Computed values

SiO(ads) on NiSi₂(111) with Si termination by detailed balance with unit sticking on optB88-vdW//rev-vdW-DF2 (remark: the same calculation in rev-vdW-DF2 missed its lab check on binding energies) → log10 k_des (s⁻¹) at 200 °C -9.6, log10 k_des (s⁻¹) at 300 °C -5.0, log10 k_des (s⁻¹) at 400 °C -1.9
CH3OH adsorbed on Rh(111) by detailed balance with unit sticking on r2SCAN+rVV10//rev-vdW-DF2 (remark: the same calculation in rev-vdW-DF2 missed its lab check on binding energies; the slab's lower magnetic state isn't used) → log10 k_des (s⁻¹) at 200 °C 7.9, log10 k_des (s⁻¹) at 300 °C 9.2, log10 k_des (s⁻¹) at 400 °C 10.1
MoO2Br2 adsorbed on Mo(321) by detailed balance with unit sticking on rev-vdW-DF2 (remark: this method missed its lab check on binding energies; some starts fell apart, so it may be short-lived) → log10 k_des (s⁻¹) at 200 °C -50.0, log10 k_des (s⁻¹) at 300 °C -38.1, log10 k_des (s⁻¹) at 400 °C -29.8
CH₃OH_ads on iridium (211) by detailed balance with unit sticking on optB88-vdW//rev-vdW-DF2 (remark: the same calculation in rev-vdW-DF2 missed its lab check on binding energies) → log10 k_des (s⁻¹) at 200 °C 6.9, log10 k_des (s⁻¹) at 300 °C 8.4, log10 k_des (s⁻¹) at 400 °C 9.5
TaBr₃(ads) on Al₃Ta(110) with Al termination by detailed balance with unit sticking on rev-vdW-DF2 (remark: this method missed its lab check on binding energies) → log10 k_des (s⁻¹) at 200 °C -25.6, log10 k_des (s⁻¹) at 300 °C -18.0, log10 k_des (s⁻¹) at 400 °C -12.6
RuH₂(PF₃)₄ on CsCl-type RuSi(110) terminated by both Ru and Si by detailed balance with unit sticking on r2SCAN+rVV10//rev-vdW-DF2 (remark: the same calculation in rev-vdW-DF2 missed its lab check on binding energies) → log10 k_des (s⁻¹) at 200 °C 7.0, log10 k_des (s⁻¹) at 300 °C 9.1, log10 k_des (s⁻¹) at 400 °C 10.5
SiF₂ adsorbed at the (011) face of IrSi with Si termination (axis convention b < a < c) by detailed balance with unit sticking on RPBE//rev-vdW-DF2 (remark: the same calculation in rev-vdW-DF2 missed its lab check on binding energies) → log10 k_des (s⁻¹) at 200 °C -6.5, log10 k_des (s⁻¹) at 300 °C -2.4, log10 k_des (s⁻¹) at 400 °C 0.4
TiI₄ on the Si-terminated (021) facet of TiSi₂ in the C49 structure (axis convention a < c < b) by detailed balance with unit sticking on optB88-vdW//rev-vdW-DF2 (remark: the same calculation in rev-vdW-DF2 missed its lab check on binding energies; the surface itself rearranges) → log10 k_des (s⁻¹) at 200 °C -1.8, log10 k_des (s⁻¹) at 300 °C 1.6, log10 k_des (s⁻¹) at 400 °C 3.9
CH₃Cl on Si-terminated TiSi(210) (b < c < a setting) by detailed balance with unit sticking on r2SCAN+rVV10//rev-vdW-DF2 (remark: the same calculation in rev-vdW-DF2 missed its lab check on binding energies) → log10 k_des (s⁻¹) at 200 °C 7.7, log10 k_des (s⁻¹) at 300 °C 8.9, log10 k_des (s⁻¹) at 400 °C 9.8
Al(Me-amd)(CH3)2 adsorbed on Cu(111), Me-amd: N,N'-dimethylacetamidinate by detailed balance with unit sticking on r2SCAN+rVV10//rev-vdW-DF2 (remark: the same calculation in rev-vdW-DF2 missed its lab check on binding energies) → log10 k_des (s⁻¹) at 200 °C 6.3, log10 k_des (s⁻¹) at 300 °C 8.7, log10 k_des (s⁻¹) at 400 °C 10.4
AlCl adsorbed on Al/Rh-terminated RhAl(110) by detailed balance with unit sticking on RPBE//rev-vdW-DF2 (remark: the same calculation in rev-vdW-DF2 missed its lab check on binding energies) → log10 k_des (s⁻¹) at 200 °C -11.8, log10 k_des (s⁻¹) at 300 °C -7.0, log10 k_des (s⁻¹) at 400 °C -3.7
Al(CH3CH(CH2)CH3)2Cp adsorbed on Al-terminated θ-CuAl2(001) by detailed balance with unit sticking on rev-vdW-DF2 (remark: this method missed its lab check on binding energies) → log10 k_des (s⁻¹) at 200 °C 6.0, log10 k_des (s⁻¹) at 300 °C 8.3, log10 k_des (s⁻¹) at 400 °C 10.0